Crystal & System & Method & Remark & Co-adsorption energy of both molecules before reaction (negative if bound) [eV] & Reaction energy (from the separated reactants to the separated products) [eV] & Reaction energy (from the separated reactants to the separated products, at the best site found) [eV] & Reaction energy (from the separated reactants to the adsorbed products, before desorption) [eV] \\
\hline
hydroxylated low-quartz SiO2(0001) with 9.7 geminal Si-OH per nm² & etch step (*O)2SiF2 + HF(g) + H2O(g) → (*O)SiF3 + *OH + H2O(g) (HF breaking the Si-O back bond, with H2O as the proton's relay), simulation cell with a 1.44 nm² cross-section parallel to the surface & HSE06-D3(BJ)//r2SCAN+rVV10 & not checked against measurements & -1.30 & 0.09 & -0.27 & -0.52 \\
Si(100) 2×1 with each dimer OH-capped on one atom and H-capped on the other, the OH-capped atoms all on the same side of the row & etch step (*Si)2(*SiH)Si(OH) + H2O(g) + H2O(g) → (*Si)(*SiH)Si(OH)2 + *SiH + H2O(g) (H2O breaking the Si-Si back bond, with a second H2O as the proton's relay), simulation cell with a 1.18 nm² cross-section parallel to the surface & rev-vdW-DF2//r2SCAN+rVV10 & not checked against measurements & -1.28 & -0.34 & -0.50 & -0.83 \\